Simulation summary

r²SCAN predicts that MoSi2-type Zr2Pd (I4/mmm) has an rms displacement of Zr along c at 298 K of 0.082 angstrom, an rms thermal displacement of Zr atoms normal to the c axis at 298 K of 0.074 angstrom, an rms displacement of Pd along c at 298 K of 0.108 angstrom and an rms thermal displacement of Pd atoms normal to the c axis at 298 K of 0.115 angstrom.
r²SCAN gives SrAg$_4$In$_8$ (I4/mmm) a median phonon energy weighted by contribution to the resistivity at 77 K of 6.4 meV.
HSE06 with spin–orbit coupling gives electrons in CaTi2O5 (C2) a maximum PF/τ at 300 K of 5.4 ×10¹⁰ W/(m K² s), a maximum PF/τ at 600 K of 14 ×10¹⁰ W/(m K² s) and a maximum PF/τ at 900 K of 22 ×10¹⁰ W/(m K² s).
HSE predicts that BaFe$_2$O$_4$ (P6$_3$22) has a high-frequency dielectric constant ε$_∞$ of 3.87, a refraction index of 1.97, an optical anisotropy Δn of 0.036, a reflectance R (hν < E$_g$) of 0.106 and an electronic polarizability α$_e$ of 13.3 Å³ per formula unit.